Within PBEsol on HSE06 geometries, Mg at a substitutional site (Mg_Si) in silicon (charge +1, spin 3/2, about Td symmetry, nucleus: Si with 4 Si at 2.35 to 2.36 Å, 5.93 Å from the atom with the most spin, mean of 12 alike) (remark: a mean over unlike nuclei or directions) is found to have an integrated spin magnetization in the atom's Voronoi volume of 0.033 electrons.

electron ionization of gaseous GeH2(SiH3) with neutral loss of GeH2 to leave SiH3⁺ and 2 free electrons was studied in ωB97M-V//ωB97X-D3(BJ) (remark: not checked against measurements), where its thermochemical threshold at 0 K equals 9.99 eV.

Within r2SCAN, interstitial H next to interstitial H in zinc-blende SiGe (F-43m) (an ordered alloy, charge 0, C2v symmetry, local vibrational mode: the 3rd highest of 4, mainly a rattling of the whole H2 molecule) is found to have a harmonic isotopic wavenumber shift for H → D substitution at both H sites of the defect of -194.9 cm-1 and a harmonic frequency ratio r = ω(H,H)/ω(D,D) for the doubly deuterated defect of 1.391.

B20 CoSi(001)/TiN(111) CSL heterointerface (N-terminated TiN) with interstitial C (one solute per 1.15 nm² of interface, lattice-matched at 6:15 surface cells with a 0° twist, mismatch strain of 1.5% and -2.4% taken up by TiN) was studied in r2SCAN (remark: not checked against measurements; an idealized interface, with no sites tried inside the TiN; may not be fully relaxed; the host has moments that may be an artifact; the interface was relaxed in a higher electronic state), where its interstitial segregation energy from bulk CoSi at the lowest-energy segregation site (negative if exothermic) equals -3.95 eV.